Computed values

r²SCAN gives an O atom (bonded to 2 In and 1 Zn; 3.91 Å from the defect) at interstitial H (charge +1; as a hydroxyl; nearest metals In at 2.5 Å, In at 2.6 Å, Ga at 2.9 Å, In at 3.2 Å and In at 3.5 Å) in amorphous InGaZnO4 of low density (5.53 g/cm³) (remark: not checked against measurements; a learned potential made the glass; without the cell's charged background, about 0.2 eV higher per unit of positive charge; with the core hole its sign may differ) an O 1s binding energy shift without final-state effects, relative to the O average in the defect-free film of -0.11 eV and an initial-state oxygen 1s core-electron binding energy minus that of the same atom without the defect of 0.20 eV. PBEsol ΔSCF on r2SCAN+rVV10 geometries gives an O atom (in CHO2; bonded to C, and to Hf of the surface; one of 2 alike) of reacted HCOOH (split into CHO2 (on Hf) and H (on O)) on clean m-HfO2(001) (coverage 0.95 per nm²) (remark: not checked against measurements; the surface is metastable, as it has a lower form; other products may be lower) an O 1s XPS chemical shift referenced to the O atom bonded to C in the free HCOOH molecule of -0.62 eV. HSE predicts that the H-decorated V_N near the interface between Si3N4 and the polar GaN surfaces (1.4 Å into the amorphous Si3N4 from interface 2, the N face, (000-1), of GaN against Si3N4) (remark: one site in one model; the passivant doesn't stay bonded at the defect; its depth differs with its charge; not checked against measurements) has a binding energy (BE) relative to gas-phase atomic H (E_F − E_VBM = 0 in GaN, positive means bound) of 5.75 eV and a H removal energy referenced to the free atom at E_F = (E_c + E_v)/2 of GaN (positive if bound) of 4.14 eV. r2SCAN+rVV10 gives a single Al adatom on Mo(110) with both in-plane lattice constants reduced by 1.5% (remark: this method missed its lab check on metal adatoms) an atomic adsorption energy with respect to the isolated atom (negative means binding) of -4.175 eV. harmonic transition-state theory on RPBE//rev-vdW-DF2 gives the reaction Al(CH3CH(CH2)CH3)(Me-amd)* → Al(CH3CH(CH2)CH3)* + Me-amd* on Al-terminated Ni2Al3(10-11) (Me-amd: N,N'-dimethylacetamidinate) (remark: DFT didn't follow the whole path) a log10(k_1/s⁻¹), forward step, T = 200 °C of 8.6, a log10(k_1/s⁻¹), forward step, T = 300 °C of 9.6, a log10(k_1/s⁻¹), forward step, T = 400 °C of 10.3 and a log10 of the reverse rate constant in s⁻¹ at 300 °C, per site at unit coverages of 3.4. binary-encounter-Bethe (BEB) theory on G0W0 levels//ωB97X-D3(BJ) gives gaseous TaF3 (name: tantalum trifluoride) (remark: not checked against measurements) a Maxwellian-averaged ionization rate coefficient at an electron temperature of 2 eV of 5.2e-16 m³/s, a Maxwellian-averaged ionization rate coefficient at an electron temperature of 3 eV of 2.7e-15 m³/s, a Maxwellian-averaged ionization rate coefficient at an electron temperature of 5 eV of 1.3e-14 m³/s and a Maxwellian-averaged ionization rate coefficient at an electron temperature of 10 eV of 5.6e-14 m³/s. PBEsol on r2SCAN+rVV10 geometries gives a free-standing (101) film of 6 cation layers cut from tetragonal (P42/nmc) Hf0.5Zr0.5O2 (indexed on a 3.6 × 3.6 × 5.2 Å cell, Hf and Zr in alternate planes, bare, doped with 2 Nd for Hf and 1 O vacancy per 45 Å² cell, dopants in the second cation layer) (remark: not checked against measurements; the doped film is only metastable) a Nd solution energy with hexagonal Nd2O3 as source and monoclinic HfO2 as sink of -0.653 eV per Nd and a doping-induced change in the vacuum level difference (dopant-side surface minus opposite surface) of -1.18 eV. HSE06 ΔSCF on r2SCAN+rVV10 geometries gives a surface Al atom (bonded to 3 N, and to N of the adsorbate; 0.1 Å above the adsorbate-free surface's top heavy atom) beside reacted HfCp(NMe2)3 (split into C9H17HfN2 (on Al and N) and C2H6N (on Al)) on bare AlN(10-10) (coverage 0.59 per nm²) (remark: its lab check passed, but had no case like this; its calibration, in a metal, may not carry over; other products may be lower) an Al 2p3/2 core-level binding energy (CLBE, from the surface's pre-adsorption vacuum level, aligned to one measured peak) of 77.13 eV.